compound & system & functional & remark & result \\
\hline
a-TiSi2O6 & reaction Ti-O + NH3 → Ti-NH2 + H-O of one molecule with one Ti-O bond, at a typical 1.93 Å bond making Ti–O–Ti angles of 92° and 128°, target Ti bonded to 5 O, leaving O to 3 Ti & transition-state theory on r2SCAN+rVV10 & not checked against measurements; a learned potential made the glass; other bonds change too; the search is unsure in glasses with a metal; includes the molecule's move from another atom, where it may react more easily; no tunnelling or back reaction & log10(k/s⁻¹) at 400 °C, with the molecule already next to the bond -3.2; log10(k/s⁻¹) at 900 °C, with the molecule already next to the bond 3.6 \\
outward diffusion of C at the Si-terminated MnP-type RhSi(011) surface & axes b < a < c, 1.3 C atoms/nm², from its most stable site 2.15 to 4.3 Å deep to that up to 2.15 Å deep & rev-vdW-DF2 + harmonic transition-state theory & not checked against measurements; a whole plane shifted sideways, so it may depend on the slab's size & log₁₀(k/s⁻¹) at 200 °C 1.3; log₁₀(k/s⁻¹) at 300 °C 3.4; log₁₀(k/s⁻¹) at 400 °C 4.9 \\
amorphous Nb2O5 & reaction Nb-O + H2 → Nb-H + H-O of one molecule with one Nb-O bond, at one 1.88 Å bond picked for a low transition state and for a low product, with the attacked Nb bonded to 5 O, and the leaving O to 2 Nb at an angle of 99° to the bond & transition-state theory on r2SCAN+rVV10 & not checked against measurements; a learned potential made the glass; may be several orders of magnitude too high; the search is unsure in glasses with a metal; reducing the cations instead may be far more favourable; the attacked bond doesn't fully break; no tunnelling or back reaction & log10(k/s⁻¹) at 25 °C, with the molecule already next to the bond 5.8; log10 per-bond rate (s⁻¹, equilibrated with 1 bar of gas, 25 °C) -10.9 \\
inward diffusion of S at the Si/Ti-terminated Ti5Si3(0001) surface & 2.1 S atoms/nm², from its most stable site up to 2.15 Å deep to that 2.15 to 4.3 Å deep & r2SCAN+rVV10 + harmonic transition-state theory on rescaled rev-vdW-DF2 geometries and vibrations & not checked against measurements; the slab may have a lower magnetic state & log₁₀(k/s⁻¹) at 200 °C -27.7; log₁₀(k/s⁻¹) at 300 °C -20.6; log₁₀(k/s⁻¹) at 400 °C -15.6 \\
outward boron transport at the (110)-oriented copper surface & boron at 1.8 atoms per nm², moving from its lowest energy minimum at depths of 2.15 to 4.3 Å to its lowest at depths up to 2.15 Å & r2SCAN+rVV10 + harmonic transition-state theory on rescaled rev-vdW-DF2 geometries and vibrations & not checked against measurements & log₁₀(k/s⁻¹) at 200 °C 8.7; log₁₀(k/s⁻¹) at 300 °C 9.5; log₁₀(k/s⁻¹) at 400 °C 10.1 \\
a-GeS2 & reaction S-S + HBr → S-Br + H-S of one molecule with one S-S bond, at one 2.06 Å bond picked for a low transition state, with the attacked S bonded to 1 S and 1 Ge, and the leaving S to 2 S at an angle of 107° to the bond & transition-state theory on r2SCAN+rVV10 & not checked against measurements; a learned potential made the glass; may be several orders of magnitude too high; the highest of 3 saddles; a higher saddle may lie on the way; no tunnelling or back reaction & log10(k/s⁻¹) at 25 °C, with the molecule already next to the bond -7.9; log10 per-bond rate (s⁻¹, equilibrated with 1 bar of gas, 25 °C) -9.9 \\
outward diffusion of N at the ferromagnetic Co(0001) surface & the most weakly bound atom of an adsorbed layer of 4.2 N atoms/nm² (2 per cell), with the others left on the surface, from its most stable site 2.15 to 4.3 Å deep to that up to 2.15 Å deep & r2SCAN+rVV10 + harmonic transition-state theory on rescaled rev-vdW-DF2 geometries and vibrations & not checked against measurements & log₁₀(k/s⁻¹) at 200 °C -3.7; log₁₀(k/s⁻¹) at 300 °C -0.8; log₁₀(k/s⁻¹) at 400 °C 1.3 \\
H-free amorphous silicon oxycarbide with 9 at.% C (Si42C10O64 model) & reaction Si-C + CH3OH → Si-OCH3 + H-C of one molecule with one Si-C bond, for cleavage of one typical Si–C bond of length 1.92 Å, Si center bound to 2 O and 2 C, departing C bound to 4 Si, angles at C of 100°, 110° and 113° to the bond & transition-state theory on r2SCAN+rVV10 & not checked against measurements; the glass is a bond-switching model; may be several orders of magnitude too high; no tunnelling or back reaction & log10(k/s⁻¹) at 25 °C, with the molecule already next to the bond -51.0; log10 per-bond rate (s⁻¹, equilibrated with 1 bar of gas, 25 °C) -51.1 \\
outward diffusion of N at the Si-terminated C49-TiSi2(021) surface & axes a < c < b, the most weakly bound atom of an adsorbed layer of 4.9 N atoms/nm² (4 per cell), with the others left on the surface, from its most stable site 2.37 to 4.73 Å deep to that up to 2.37 Å deep & r2SCAN+rVV10 + harmonic transition-state theory on rescaled rev-vdW-DF2 geometries and vibrations & not checked against measurements; the real surface would probably be partly covered by its own adatoms; a lower minimum on the inner side makes the barrier from there higher & log₁₀(k/s⁻¹) at 200 °C -3.4; log₁₀(k/s⁻¹) at 300 °C -0.5; log₁₀(k/s⁻¹) at 400 °C 1.5 \\
a-ZrO2 & reaction Zr-O + CH3OH → Zr-OCH3 + H-O of one molecule with one Zr-O bond, one bond selected for low ETS, r = 2.02 Å, CN(attacked Zr) = 6 O, CN(leaving O) = 3 Zr, θ(Zr–O–Zr) = 130° and 132° relative to the bond & transition-state theory on r2SCAN+rVV10 & not checked against measurements; a learned potential made the glass; other bonds change too; may be several orders of magnitude too high; the search is unsure in glasses with a metal; the attacked bond doesn't fully break; no tunnelling or back reaction & log10(k/s⁻¹) at 25 °C, with the molecule already next to the bond 2.0; log10 per-bond rate (s⁻¹, equilibrated with 1 bar of gas, 25 °C) -14.2 \\
a-As2Se3 & reaction As-As + HF → As-F + H-As of one molecule with one As-As bond, at one typical 2.51 Å bond, attacked As bonded to 2 Se and 1 As, leaving As bonded to 2 Se and 1 As at 94° and 101° to the bond & transition-state theory on r2SCAN+rVV10 & not checked against measurements; a learned potential made the glass; may be several orders of magnitude too high; the highest of 3 saddles; a higher saddle may lie on the way; no tunnelling or back reaction & log10(k/s⁻¹) at 25 °C, with the molecule already next to the bond -16.7; log10 per-bond rate (s⁻¹, equilibrated with 1 bar of gas, 25 °C) -19.1 \\
porous methylated silica glass (SiCOH) containing two CH3 groups per three Si (modeled by Si27C18O45H54) & reaction Si-CH3 + HBr → Si-Br + CH4 of one molecule with one Si-CH3 bond, a single typical 1.84 Å bond between the attacked Si (bound to 3 O, 1 C) and the leaving C (bound to 3 H, 1 Si, angles to the bond 110°, 111°, 112°) & transition-state theory on r2SCAN+rVV10 & not checked against measurements; the glass is a bond-switching model; may be several orders of magnitude too high; no tunnelling or back reaction & log10(k/s⁻¹) at 25 °C, with the molecule already next to the bond -19.2; log10 per-bond rate (s⁻¹, equilibrated with 1 bar of gas, 25 °C) -20.5 \\
a-GeSe & reaction Ge-Se + NH3 → Ge-NH2 + H-Se of one molecule with one Ge-Se bond, one typical site, bond length 2.4 Å, attacked Ge bound to 2 Se and 2 Ge, leaving Se bound to 2 Ge with a bond angle of 94° & transition-state theory on r2SCAN+rVV10 & not checked against measurements; a learned potential made the glass; other bonds change too; may be several orders of magnitude too high; a higher saddle may lie on the way; no tunnelling or back reaction & log10(k/s⁻¹) at 25 °C, with the molecule already next to the bond -9.1; log10 per-bond rate (s⁻¹, equilibrated with 1 bar of gas, 25 °C) -22.8 \\
a-HfSiO4 & reaction Si-O + NH3 → Si-NH2 + H-O of one molecule with one Si-O bond, Si–O scission at a site chosen as representative, 1.59 Å bond, target Si bound to 4 O, leaving-group O shared by 1 Si and 1 Hf with a bridging angle of 157° & transition-state theory on r2SCAN+rVV10 & not checked against measurements; a learned potential made the glass; other bonds change too; the search is unsure in glasses with a metal; includes the molecule's move from another atom, where it may react more easily; the attacked bond doesn't fully break; a higher saddle may lie on the way; no tunnelling or back reaction & log10(k/s⁻¹) at 400 °C, with the molecule already next to the bond -10.9; log10(k/s⁻¹) at 900 °C, with the molecule already next to the bond -0.8 \\
inward diffusion of Cl at the Al-terminated Al3Ti(110) surface & 1.4 Cl atoms/nm², from its most stable site on the surface to that 2.15 to 5 Å deep & BEEF-vdW + harmonic transition-state theory on rescaled rev-vdW-DF2 geometries and vibrations & not checked against measurements; the saddle leads to a state with a displaced host atom & log₁₀(k/s⁻¹) at 200 °C -51.4; log₁₀(k/s⁻¹) at 300 °C -40.4; log₁₀(k/s⁻¹) at 400 °C -32.6 \\
diffusion of B toward the bulk at the stepped Ru(10-15) surface & 1.0 boron atoms nm⁻², surface to subsurface (depth ≤ 2.15 Å), most stable site in each region & BEEF-vdW + harmonic transition-state theory on rescaled rev-vdW-DF2 geometries and vibrations & not checked against measurements; the highest saddle may be that of a move along the surface; the saddle leads to a state with a displaced host atom & log₁₀(k/s⁻¹) at 200 °C -5.0; log₁₀(k/s⁻¹) at 300 °C -1.8; log₁₀(k/s⁻¹) at 400 °C 0.4 \\
ZrSiO$_{4}$ with an amorphous structure & reaction Zr-O + NH3 → Zr-NH2 + H-O of one molecule with one Zr-O bond, at one representative 2.24 Å Zr–O bond, attacked Zr coordinated by 6 O, leaving O by 1 Si and 2 Zr at 106° and 129° to that bond & transition-state theory on r2SCAN+rVV10 & not checked against measurements; a learned potential made the glass; other bonds change too; may be several orders of magnitude too high; the search is unsure in glasses with a metal; includes the molecule's move from another atom, where it may react more easily; the attacked bond doesn't fully break; no tunnelling or back reaction & log10(k/s⁻¹) at 25 °C, with the molecule already next to the bond -47.3 \\
a-Ga2O3 & reaction Ga-O + NH3 → Ga-NH2 + H-O of one molecule with one Ga-O bond, one scissile bond of 1.78 Å selected for a low-lying transition state, with 4 O around the target Ga and 2 Ga around the leaving O, whose other bond is at 140° to it & transition-state theory on r2SCAN+rVV10 & not checked against measurements; a learned potential made the glass; other bonds change too; may be several orders of magnitude too high; the search is unsure in glasses with a metal; the attacked bond doesn't fully break; no tunnelling or back reaction & log10(k/s⁻¹) at 25 °C, with the molecule already next to the bond 8.2; log10 per-bond rate (s⁻¹, equilibrated with 1 bar of gas, 25 °C) 1.0 \\
outward hydrogen transport at the (100)-oriented tungsten surface & 1.2 H/nm², subsurface (≤ 2.15 Å deep) → surface, most stable site of each, w/o tunneling & rev-vdW-DF2 + harmonic transition-state theory & this method missed its lab check; almost no barrier, so only a formal rate & log₁₀(k/s⁻¹) at 200 °C 13.0; log₁₀(k/s⁻¹) at 300 °C 13.1; log₁₀(k/s⁻¹) at 400 °C 13.1 \\
outward diffusion of H at the Si-terminated hexagonal MoSi2(10-11) surface & the most weakly bound atom of an adsorbed layer of 9.8 H atoms/nm² (7 per cell), with the others left on the surface, from its most stable site up to 2.15 Å deep to that on the surface, no tunneling & BEEF-vdW + harmonic transition-state theory on rescaled rev-vdW-DF2 geometries and vibrations & not checked against measurements & log₁₀(k/s⁻¹) at 200 °C 12.0; log₁₀(k/s⁻¹) at 300 °C 12.2; log₁₀(k/s⁻¹) at 400 °C 12.4 \\
inward migration of carbon at the Ni/Si-terminated (010) surface of NiSi & b < a < c, C coverage 1.7 nm⁻², from the lowest-energy adsorption site to the lowest-energy site at depth ≤ 2.15 Å & RPBE + harmonic transition-state theory on rescaled rev-vdW-DF2 geometries and vibrations & not checked against measurements; the saddle leads to a state with a displaced host atom & log₁₀(k/s⁻¹) at 200 °C -1.5; log₁₀(k/s⁻¹) at 300 °C 1.1; log₁₀(k/s⁻¹) at 400 °C 2.9 \\
a-Y2Si2O7 & reaction Y-O + NH3 → Y-NH2 + H-O of one molecule with one Y-O bond, at one typical 2.3 Å bond of the attacked YO7 unit, leaving-group O attached to 1 Si and 3 Y, its other bonds at 98°, 105° and 129° to this one & transition-state theory on r2SCAN+rVV10 & not checked against measurements; a learned potential made the glass; other bonds change too; the search is unsure in glasses with a metal; the attacked bond doesn't fully break; no tunnelling or back reaction & log10(k/s⁻¹) at 400 °C, with the molecule already next to the bond -5.4; log10 per-bond rate (s⁻¹, equilibrated with 1 bar of gas, 400 °C) -13.3; log10(k/s⁻¹) at 900 °C, with the molecule already next to the bond 2.4; log10 per-bond rate (s⁻¹, equilibrated with 1 bar of gas, 900 °C) -5.4 \\
inward hopping of H at the Mo (111) facet & H at 1.9 at./nm², from its strongest binding site on the surface to its strongest within 2.15 Å below it, uncorrected for tunneling & r2SCAN+rVV10 + harmonic transition-state theory on rescaled rev-vdW-DF2 geometries and vibrations & the same calculation in rev-vdW-DF2 missed its lab check; run without spin, though it may be magnetic & log₁₀(k/s⁻¹) at 200 °C -4.2; log₁₀(k/s⁻¹) at 300 °C -1.2; log₁₀(k/s⁻¹) at 400 °C 0.9 \\
outward nitrogen transport at the (100)-oriented rhodium surface & 10.4 N/nm² adlayer (6 per cell), initial state: weakest-bound atom at its most stable site up to 2.15 Å deep, final state: at its most stable surface site, others adsorbed throughout & rev-vdW-DF2 + harmonic transition-state theory & not checked against measurements; a whole plane shifted sideways, so it may depend on the slab's size; metastable, as a structure with one of the layer's atoms under the surface lies lower; a lower route may have been missed & log₁₀(k/s⁻¹) at 200 °C 8.9; log₁₀(k/s⁻¹) at 300 °C 9.6; log₁₀(k/s⁻¹) at 400 °C 10.2 \\
diffusion of O toward the bulk at the stepped Ir(211) surface & most weakly bound O adatom at a coverage of 15.1 atoms/nm² (11 per cell), the rest remaining adsorbed, from its most stable surface site to its most stable subsurface site within 2.15 Å of the surface & RPBE + harmonic transition-state theory on rescaled rev-vdW-DF2 geometries and vibrations & not checked against measurements & log₁₀(k/s⁻¹) at 200 °C -12.3; log₁₀(k/s⁻¹) at 300 °C -7.9; log₁₀(k/s⁻¹) at 400 °C -4.8 \\
inward diffusion of N at the Al-terminated NiAl(100) surface & the most weakly bound atom of an adsorbed layer of 4.5 N atoms/nm² (3 per cell), with the others left on the surface, from its most stable site on the surface to that up to 2.15 Å deep & rev-vdW-DF2 + harmonic transition-state theory & not checked against measurements & log₁₀(k/s⁻¹) at 200 °C -5.4; log₁₀(k/s⁻¹) at 300 °C -2.2; log₁₀(k/s⁻¹) at 400 °C 0.0 \\
outward diffusion of H at the Sc-terminated ScSi(010) surface & axes c < a < b, the most weakly bound atom of an adsorbed layer of 10.3 H atoms/nm² (6 per cell), with the others left on the surface, from its most stable site 2.15 to 4.3 Å deep to that up to 2.15 Å deep, no tunneling & RPBE + harmonic transition-state theory on rescaled rev-vdW-DF2 geometries and vibrations & not checked against measurements & log₁₀(k/s⁻¹) at 200 °C 4.0; log₁₀(k/s⁻¹) at 300 °C 5.6; log₁₀(k/s⁻¹) at 400 °C 6.7 \\
gas-phase reaction CF2C(OH)CHC(CF3)OH → CF2CCHC(CF3)O + H2O & - & transition-state theory on CCSD(T)//PBE0-D3(BJ) with Lindemann falloff & the same calculation in ωB97M-V missed its lab check on main-group rates & log10 of the rate constant in s⁻¹ at 300 °C in 100 Pa of N2 -4.1 \\
inward migration of hydrogen at the Si/Ti-terminated (210) surface of TiSi & axes b < c < a, 1.0 H atoms/nm², from its most stable site up to 2.15 Å deep to that 2.15 to 4.3 Å deep, no tunneling & r2SCAN+rVV10 + harmonic transition-state theory on rescaled rev-vdW-DF2 geometries and vibrations & not checked against measurements & log₁₀(k/s⁻¹) at 200 °C 3.2; log₁₀(k/s⁻¹) at 300 °C 5.0; log₁₀(k/s⁻¹) at 400 °C 6.2 \\
a-MgSiO3 & reaction Si-O + H2 → Si-H + H-O of one molecule with one Si-O bond, at one 1.56 Å bond of the attacked SiO4 unit, selected for low transition-state energy, the leaving O bridging 1 Si and 1 Mg at an angle of 144° & transition-state theory on r2SCAN+rVV10 & not checked against measurements; a learned potential made the glass; may be several orders of magnitude too high; the search is unsure in glasses with a metal; includes the molecule's move from another atom, where it may react more easily; the attacked bond doesn't fully break; no tunnelling or back reaction & log10(k/s⁻¹) at 25 °C, with the molecule already next to the bond -17.2 \\
a-Si2N2O & reaction Si-N + CH3OH → Si-OCH3 + H-N of one molecule with one Si-N bond, N bound to 3 Si is displaced from Si with 1 O and 3 N ligands, at a single representative 1.75 Å bond forming Si–N–Si angles of 87° and 134° & transition-state theory on r2SCAN+rVV10 & not checked against measurements; a learned potential made the glass; other bonds change too; may be several orders of magnitude too high; includes the molecule's move from another atom, where it may react more easily; the attacked bond doesn't fully break; no tunnelling or back reaction & log10(k/s⁻¹) at 25 °C, with the molecule already next to the bond -44.4 \\
Si40O40N18C10H14 model of amorphous SiOCN with 11 at.% hydrogen & reaction Si-O + H2S → Si-SH + H-O of one molecule with one Si-O bond, at one 1.68 Å bond picked for a low product, with the attacked Si bonded to 2 O, 1 N and 1 C, and the leaving O to 2 Si at an angle of 153° to the bond & transition-state theory on r2SCAN+rVV10 & not checked against measurements; the glass is a bond-switching model; may be several orders of magnitude too high; no tunnelling or back reaction & log10(k/s⁻¹) at 25 °C, with the molecule already next to the bond -23.3; log10 per-bond rate (s⁻¹, equilibrated with 1 bar of gas, 25 °C) -23.3 \\